Simulation summary

When BiCrNd<sub>3</sub>Tb<sub>3</sub>Te (space group P-6) (double counting: fixed, bands: r2scan, kelvin: 600) is calculated with r²SCAN+DMFT at 600 K with a fixed double counting, paramagnetic (remark: 4f levels left out; 4f moments left out), the paramagnet's gap by DMFT is 0.0 eV, the mass enhancement by DMFT is 1.24, the electronic heat capacity coefficient γ by DMFT, per formula unit is 27.0 mJ/(mol K²), the paramagnet's largest lasting local moment along one axis by DMFT is 1.12 μB and the largest instantaneous local moment along one axis by DMFT is 2.50 μB.